DFT results

Ca1 Co1 Mo1 O6 Sr1 [P42/m, tetragonal] was studied in r²SCAN (remark: doubtful: two programs disagree under PBEsol), where its spin polarisation near the Fermi level equals -96.69 %.
Within GGA-PBEsol, Co3 Cu2 Ru2 [C2/m, monoclinic] (in the Co3Ni2Cu2 lattice) is found to have an average nearest-neighbor distance of 2.402 Å and a mean bond length between the Ru site and its 12 nearest neighbours of 2.490 Å.
Within r²SCAN, BaAl2Ga2O7 [P63/m] (at 6 GPa) is found to have a volume per atom of 12 Å³/atom.
Within GGA-PBEsol, Ir1 V5 [Cmmm, orthorhombic] is found to have a volume per atom of 13 Å³/atom.